Crystal	Symmetry	Case	Method	Remark	Result	experiment
CSi5	R32	+1% biaxial strain in the (0001) plane	DFT-r2SCAN	-	theoretical smallest direct gap 1.145 eV	-
La6CuAuAl6Si4	P-62m	+4.5% biaxial strain in the (0001) plane	SevenNet-0 (machine-learned potential)	-	energy relative to the unstrained cell 15.89 meV/atom; mean in-plane stress, positive in tension 2.537 GPa	-
Sr4MgO5	I4/mmm	-	TPSS	doubtful: it includes the strain energy of another functional's geometry	formation energy -2.66 eV/atom	-
SnGe3Si6	Imm2	-	optPBE-vdW	-	formation energy 0.06 eV/atom	-
C10H15N3S8	P1	-	SevenNet-0+D3(BJ) (machine-learned potential)	-	formation energy -0.09 eV/atom	-
NiAs-type IrSn	-	at 3 GPa	DFT-r2SCAN	-	lattice constant a 3.967 Å; lattice constant c 5.622 Å; density 13.48 g/cm³; mean distance to the nearest neighbour 2.687 Å; shortest distance from Sn to its first shell of neighbours 2.687 Å; longest distance from Sn to its first shell of neighbours 2.687 Å	IrSn (NiAs type, P63/mmc) at ambient pressure: a = 3.988, c = 5.567 Å
BaSrMnVO6	F-43m	-	TM	doubtful	volume 11.6 Å³/atom	-
CoSn4	Ccce	-	v2-sregTM	-	density of states within about 0.2 eV of the Fermi level 0.365 states/eV per atom	-
YMnCoGe2	I-4m2	-	MGGAC	-	density of states within about 0.2 eV of the Fermi level 0.664 states/eV per atom; spin polarisation near the Fermi level -8.82 %; largest spin moment on one atom 3.397 μB	-
AuTlI4	C2/m	at 0.5 GPa	DFT-PBEsol	-	onset of strong absorption (10 per μm) 1.027 eV; reflectance at 589 nm 27.41 %; refractive index at 589 nm 1.992; extinction coefficient at 589 nm 1.423; refractive index at 193 nm 1.317; extinction coefficient at 193 nm 1.353	-
C4H7I2NS2	Cc	+2.4% uniaxial strain along [010], other dimensions held	DFT-r2SCAN	-	theoretical smallest direct gap 2.524 eV	-
Pb2CrWO6	Fm-3m	-	TASK	-	net magnetic moment 0.21 μB/atom	-